Simulation summary

formula, symmetry, method, result
Be3Ni2Lu, P6/mmm, r²SCAN, plasma energy 5.80 eV; root-mean-square Fermi velocity 5.80 ×10⁵ m/s; resistivity–mean free path product (ρλ) 9.33 ×10⁻¹⁶ Ω m²; lowest free-carrier plasma energy 5.14 eV; ħω_p (max) 6.95 eV; resistivity–mean free path product along the best axis 6.82 ×10⁻¹⁶ Ω m²
TiNi3Te4, P-43m, r²SCAN, plasma energy 2.73 eV; root-mean-square Fermi velocity 2.90 ×10⁵ m/s; resistivity–mean free path product (ρλ) 21.3 ×10⁻¹⁶ Ω m²
SnTiPt2, Cmcm, r²SCAN, plasma energy 3.86 eV; root-mean-square Fermi velocity 4.58 ×10⁵ m/s; resistivity–mean free path product (ρλ) 16.4 ×10⁻¹⁶ Ω m²; lowest free-carrier plasma energy 3.15 eV; ħω_p (max) 4.90 eV; resistivity–mean free path product along the best axis 10.9 ×10⁻¹⁶ Ω m²
CaIrIn, P-62m, r²SCAN, plasma energy 3.78 eV; root-mean-square Fermi velocity 5.53 ×10⁵ m/s; resistivity–mean free path product (ρλ) 20.3 ×10⁻¹⁶ Ω m²; lowest free-carrier plasma energy 3.38 eV; ħω_p (max) 3.96 eV; resistivity–mean free path product along the best axis 19.6 ×10⁻¹⁶ Ω m²
CoY2LaSr, P4/mmm, r²SCAN, plasma energy 1.99 eV; root-mean-square Fermi velocity 2.56 ×10⁵ m/s; resistivity–mean free path product (ρλ) 35.0 ×10⁻¹⁶ Ω m²; lowest free-carrier plasma energy 1.87 eV; ħω_p (max) 2.05 eV; resistivity–mean free path product along the best axis 33.8 ×10⁻¹⁶ Ω m²
Sr2YRh4Sb3, P-4m2, r²SCAN, plasma energy 2.63 eV; root-mean-square Fermi velocity 3.61 ×10⁵ m/s; resistivity–mean free path product (ρλ) 27.7 ×10⁻¹⁶ Ω m²; lowest free-carrier plasma energy 2.61 eV; ħω_p (max) 2.63 eV; resistivity–mean free path product along the best axis 26.8 ×10⁻¹⁶ Ω m²
BiAu4Ag4, I4/mmm, r²SCAN, plasma energy 5.85 eV; root-mean-square Fermi velocity 9.21 ×10⁵ m/s; resistivity–mean free path product (ρλ) 13.8 ×10⁻¹⁶ Ω m²; lowest free-carrier plasma energy 5.81 eV; ħω_p (max) 5.91 eV; resistivity–mean free path product along the best axis 12.8 ×10⁻¹⁶ Ω m²
Au8Zr, I4/mmm, r²SCAN, plasma energy 4.40 eV; root-mean-square Fermi velocity 5.29 ×10⁵ m/s; resistivity–mean free path product (ρλ) 14.6 ×10⁻¹⁶ Ω m²; lowest free-carrier plasma energy 4.14 eV; ħω_p (max) 4.89 eV; resistivity–mean free path product along the best axis 11.9 ×10⁻¹⁶ Ω m²
Sn2In2Ba, I4/mmm, r²SCAN, plasma energy 4.60 eV; root-mean-square Fermi velocity 8.00 ×10⁵ m/s; resistivity–mean free path product (ρλ) 20.1 ×10⁻¹⁶ Ω m²; lowest free-carrier plasma energy 4.50 eV; ħω_p (max) 4.78 eV; resistivity–mean free path product along the best axis 17.2 ×10⁻¹⁶ Ω m²
YFeGa, C2/m, r²SCAN, plasma energy 3.14 eV; root-mean-square Fermi velocity 3.58 ×10⁵ m/s; resistivity–mean free path product (ρλ) 20.3 ×10⁻¹⁶ Ω m²; lowest free-carrier plasma energy 2.76 eV; ħω_p (max) 3.39 eV; resistivity–mean free path product along the best axis 17.6 ×10⁻¹⁶ Ω m²
Pt4La3As4, Immm, r²SCAN, plasma energy 2.77 eV; root-mean-square Fermi velocity 4.29 ×10⁵ m/s; resistivity–mean free path product (ρλ) 29.2 ×10⁻¹⁶ Ω m²; lowest free-carrier plasma energy 2.34 eV; ħω_p (max) 3.01 eV; resistivity–mean free path product along the best axis 24.3 ×10⁻¹⁶ Ω m²
Ga2RhSc, Cmcm, r²SCAN, plasma energy 4.91 eV; root-mean-square Fermi velocity 5.20 ×10⁵ m/s; resistivity–mean free path product (ρλ) 11.2 ×10⁻¹⁶ Ω m²; lowest free-carrier plasma energy 4.65 eV; ħω_p (max) 5.39 eV; resistivity–mean free path product along the best axis 9.50 ×10⁻¹⁶ Ω m²
Sc4PtGe3, Pmm2, r²SCAN, plasma energy 3.00 eV; root-mean-square Fermi velocity 3.33 ×10⁵ m/s; resistivity–mean free path product (ρλ) 20.6 ×10⁻¹⁶ Ω m²; lowest free-carrier plasma energy 1.88 eV; ħω_p (max) 3.71 eV; resistivity–mean free path product along the best axis 15.6 ×10⁻¹⁶ Ω m²
TaRh2Cu, Fm-3m, r²SCAN, plasma energy 3.52 eV; root-mean-square Fermi velocity 5.25 ×10⁵ m/s; resistivity–mean free path product (ρλ) 23.0 ×10⁻¹⁶ Ω m²
Sr2Cu3ZnAl4, P-4m2, r²SCAN, plasma energy 5.39 eV; root-mean-square Fermi velocity 6.87 ×10⁵ m/s; resistivity–mean free path product (ρλ) 12.0 ×10⁻¹⁶ Ω m²; lowest free-carrier plasma energy 4.49 eV; ħω_p (max) 5.79 eV; resistivity–mean free path product along the best axis 10.2 ×10⁻¹⁶ Ω m²
Mn3ZnCN, P-3m1, r²SCAN, plasma energy 2.44 eV; root-mean-square Fermi velocity 2.83 ×10⁵ m/s; resistivity–mean free path product (ρλ) 25.1 ×10⁻¹⁶ Ω m²; lowest free-carrier plasma energy 1.81 eV; ħω_p (max) 2.70 eV; resistivity–mean free path product along the best axis 20.9 ×10⁻¹⁶ Ω m²
Ga3Pd12Ta, P4/mmm, r²SCAN, plasma energy 3.22 eV; root-mean-square Fermi velocity 3.29 ×10⁵ m/s; resistivity–mean free path product (ρλ) 17.9 ×10⁻¹⁶ Ω m²; lowest free-carrier plasma energy 2.36 eV; ħω_p (max) 3.58 eV; resistivity–mean free path product along the best axis 15.5 ×10⁻¹⁶ Ω m²
Fe4VZr5, P4/mmm, r²SCAN, plasma energy 2.96 eV; root-mean-square Fermi velocity 3.50 ×10⁵ m/s; resistivity–mean free path product (ρλ) 22.8 ×10⁻¹⁶ Ω m²; lowest free-carrier plasma energy 1.93 eV; ħω_p (max) 3.35 eV; resistivity–mean free path product along the best axis 18.2 ×10⁻¹⁶ Ω m²
CrGaPt2O8, Cmmm, r²SCAN, plasma energy 1.51 eV; root-mean-square Fermi velocity 1.74 ×10⁵ m/s; resistivity–mean free path product (ρλ) 40.6 ×10⁻¹⁶ Ω m²; lowest free-carrier plasma energy 1.18 eV; ħω_p (max) 1.89 eV; resistivity–mean free path product along the best axis 27.2 ×10⁻¹⁶ Ω m²
La2Ca3Sb3O14, C2/m, r²SCAN, plasma energy 0.94 eV; root-mean-square Fermi velocity 1.24 ×10⁵ m/s; resistivity–mean free path product (ρλ) 76.3 ×10⁻¹⁶ Ω m²; lowest free-carrier plasma energy 0.30 eV; ħω_p (max) 1.50 eV; resistivity–mean free path product along the best axis 32.1 ×10⁻¹⁶ Ω m²
Zn3Au2Y, P6/mmm, r²SCAN, plasma energy 4.86 eV; root-mean-square Fermi velocity 6.27 ×10⁵ m/s; resistivity–mean free path product (ρλ) 16.2 ×10⁻¹⁶ Ω m²; lowest free-carrier plasma energy 4.20 eV; ħω_p (max) 5.97 eV; resistivity–mean free path product along the best axis 12.5 ×10⁻¹⁶ Ω m²
Zn5PtLa6, Cmmm, r²SCAN, plasma energy 3.14 eV; root-mean-square Fermi velocity 3.61 ×10⁵ m/s; resistivity–mean free path product (ρλ) 21.1 ×10⁻¹⁶ Ω m²; lowest free-carrier plasma energy 3.04 eV; ħω_p (max) 3.18 eV; resistivity–mean free path product along the best axis 20.6 ×10⁻¹⁶ Ω m²
Al3Pt7, C2/m, r²SCAN, plasma energy 3.35 eV; root-mean-square Fermi velocity 4.09 ×10⁵ m/s; resistivity–mean free path product (ρλ) 19.8 ×10⁻¹⁶ Ω m²; lowest free-carrier plasma energy 2.98 eV; ħω_p (max) 3.91 eV; resistivity–mean free path product along the best axis 15.6 ×10⁻¹⁶ Ω m²
Al2IrSc, Cmcm, r²SCAN, plasma energy 4.41 eV; root-mean-square Fermi velocity 4.79 ×10⁵ m/s; resistivity–mean free path product (ρλ) 12.9 ×10⁻¹⁶ Ω m²; lowest free-carrier plasma energy 3.93 eV; ħω_p (max) 4.71 eV; resistivity–mean free path product along the best axis 11.8 ×10⁻¹⁶ Ω m²